Computed values

Pca2₁ Hf$_{0.5}$Zr$_{0.5}$O$_2$ with 12.5% Al on cation sites and 6.25% F on anion sites, stress-free, one quasi-random Hf14Zr14Al4O60F4 cell, uniform polarization reversal through the tetragonal structure by r2SCAN+rVV10 (remark: this method missed its lab check; a more distorted form of the stress-free polar phase is lower; the tetragonal structure is distorted; real films switch at far lower fields) => intrinsic E$_c$ from the steepest slope of the path (forward) 16.9 MV/cm, theoretical intrinsic coercivity from the steepest slope of the polarization-reversal path, backward 21.1 MV/cm
lanthanum-doped wurtzite Al$_{0.83}$Sc$_{0.17}$N (2.08% of cation sites), stress-free, one quasi-random Al39Sc8LaN48 cell, uniform polarization reversal through the layered hexagonal structure by r2SCAN+rVV10 (remark: this method missed its lab check; real films switch at far lower fields) => intrinsic E$_c$ from the steepest slope of the path (forward) 22.0 MV/cm, theoretical intrinsic coercivity from the steepest slope of the polarization-reversal path, backward 22.3 MV/cm
polar orthorhombic (Pca21) Hf0.5Zr0.5O2 with Sc on 6.25% of the cation sites and compensating vacancies on 1.56% of the O sites, (001) film at -1% biaxial strain, one quasi-random Hf15Zr15Sc2O63 cell, uniform polarization reversal with oxygen crossing the cation planes, through Pbcm by GGA-PBEsol (remark: the same calculation in r2SCAN+rVV10 missed its lab check; real films switch at far lower fields) => intrinsic E$_c$ from the steepest slope of the path (forward) 18.1 MV/cm, theoretical intrinsic coercivity from the steepest slope of the polarization-reversal path, backward 18.3 MV/cm
polar o-ZrO$_2$ with 3.12% of the cations replaced by Mg and 1.56% of the O sites left vacant as compensation, (001) film at 0% biaxial strain, one quasi-random Zr31MgO63 cell, uniform polarization reversal with the polar and spacer layers swapping roles by LDA (remark: the same calculation in r2SCAN+rVV10 missed its lab check; real films switch at far lower fields) => intrinsic E$_c$ from the steepest slope of the path (forward) 8.2 MV/cm, theoretical intrinsic coercivity from the steepest slope of the polarization-reversal path, backward 6.3 MV/cm